Simulation summary

orthorhombic S3 Sb2 (space group Pnma), two-dimensional structure, 1 layer thick by PBE0@PBE → EA 3.63 eV
3R-MoS2 (space group R3m), two-dimensional structure, 1 layer thick by PBE+D3(BJ) → EA 4.10 eV; vs expt.: MoS2 (P63/mmc): electron affinity = 4 eV
trigonal Pb1 S1 Se1 Sn1 (space group P3m1), (11-20) facet, slab thickness = 6.1 Å by GGA-PBEsol (remark: doubtful: the cells may differ in a second way, such as a distortion that only some of them made, so their differences needn't come from the stated change) → EA 4.15 eV
tetragonal As2 Ga3 N1 (space group I-4m2), (100) facet, slab thickness = 3.8 Å by RPBE → EA 4.14 eV
Heusler LiPd2Ga (space group Fm-3m), neutral antisite Pd on the Li sublattice (PdLi), supercell of 32 atoms by GGA-PBEsol → average outward displacement of the defect's nearest neighbors 0.071 Å, maximum host-atom displacement 0.071 Å
zinc blende InSb (space group F-43m), (110) facet, slab thickness = 11.7 Å by GGA-PBE → calculated minimum direct energy gap 0.505 eV; vs expt.: bulk InSb (sphalerite, F-43m): band gap = 0.18 eV (at Γ)
tetragonal Bi1 O4 V1 (space group P4/nbm), (100) facet, slab thickness = 11.2 Å by GGA-PBEsol → surface energy γ 0.24 J/m^2
Ti3NiSi4 (space group Pm) by PET-OMat-S (machine-learned potential) → V/N 14.2 Å³ per atom
L12 Ni3Pd, (111) facet, slab thickness = 4.2 Å by r²SCAN (remark: doubtful: it includes the strain energy of another functional's geometry) → surface energy γ 1.87 J/m^2
ordered PtSe0.25S1.75, neutral missing Pt atom (VPt) (next to 6 S) in a sheet, supercell of 36 atoms by GGA-PBE → geometric thickness (center to center of the outermost atoms) 2.707 Å, average outward displacement of the defect's nearest neighbors 0.269 Å, maximum host-atom displacement 0.277 Å
tetragonal La1 Ni1 Si1 (space group I41md), neutral La interstitial (La_i), supercell of 30 atoms by r²SCAN → N(E) within ~0.4 eV of EF 0.683 states/eV per atom
Ga3AlAs4 (space group R3m), (11-20) surface, 4.0 Å film by LDA → ionization potential 5.37 eV
cubic ordered ZnTe0.75Se0.25 (space group P-43m) by GGA-PBEsol → formation energy per atom -0.45 eV atom⁻¹
trigonal Ag2 Cu1 In1 (space group P3m1), (11-20) facet, slab thickness = 4.5 Å by GGA-PBEsol → surface energy γ 0.89 J/m^2
tetragonal Al2 Pt1 (space group I4/mcm), (100) facet, slab thickness = 12.2 Å by PET-MAD-S 1.6 (machine-learned potential) → surface energy γ 1.63 J/m^2
orthorhombic Li1 Mn2 Na1 S4 (space group Pmm2) by GGA-PBE (remark: not the ground state; doubtful) → N(E) within ~0.4 eV of EF 0.390 states/eV per atom, spin polarization P close to the Fermi level 50.16 %
schreibersite (Fe3P) by GGA-PBE → lattice parameter a 9.044 Å, cell parameter along the c axis 4.373 Å; vs expt.: a = 9.09, c = 4.446 Å (Fe3P type)
cubic Mn (space group Fm-3m) by GGA-PBEsol → K0 311 GPa; vs expt.: Mn (I-43m): bulk modulus = 123.56 GPa (298 K)
CdI2-type FeI2, neutral Fe interstitial (Fe_i), supercell of 24 atoms by r²SCAN+rVV10 → largest single-site spin moment (m_max) 3.481 μ_B
Zr2CS MAX phase, S-site N (NS), substitution level 1/8 by r²SCAN → lattice parameter a 3.413 Å, cell parameter along the c axis 12.04 Å, average distance from the dopant site to its 6 nearest neighbors 2.528 Å, atomic volume change ΔΩ/Ω0 -2.153 %
trigonal Au1 Ge2 Sb1 Te5 (space group P3m1), (11-20) facet, slab thickness = 4.2 Å by SevenNet-0 (machine-learned potential) → surface energy γ 0.10 J/m^2
β-MgPd3 by GGA-PBEsol → formation energy per atom -0.45 eV atom⁻¹
rhombohedral Al3 As1 Ga2 Sb4 (space group R3m) by MACE-MPA-0 (machine-learned potential) → formation energy per atom -0.20 eV atom⁻¹
4H-Ge, (0001) facet, H-terminated 6.6 Å slab by PBEsol+D3(BJ)+SOC → ionization potential 4.49 eV
monoclinic Pt1 S4 Sn1 (space group P2/m) by rev-vdW-DF2 → electron band mass 0.50 m_e
Re1 S4 W1, two-dimensional structure by HSEsol (remark: doubtful: this k-mesh is coarse for a metal) → work function 4.43 eV
cubic Mo (space group Im-3m) by PW91 → N(E) within ~0.4 eV of EF 0.677 states/eV per atom
w-BN (space group P63mc), (11-20) facet, slab thickness = 10.2 Å by GGA-PBE → ionization potential 6.70 eV
Au (space group I4/mmm), (001) surface, 7.2 Å film by GGA-PBEsol → surface energy γ 1.41 J/m^2; vs expt.: Au (fcc, Fm-3m): mean surface energy = 1.4 J/m² (solid surface tension)
Si2Ge2H, sheet, with Cl for the outermost H by HSE06@PBE → calculated minimum direct energy gap 1.313 eV
AuBi2, (111) film, about 8 Å thick, with Ag for the outermost Bi by GGA-PBE → work function 4.54 eV
trigonal La1 Lu1 O3 (space group P3m1), (11-20) facet, slab thickness = 7.5 Å by GGA-PBEsol → average nearest-neighbor distance ⟨dNN⟩ 2.177 Å, slab thickness between the outermost nuclei 5.949 Å, min. internuclear distance 2.102 Å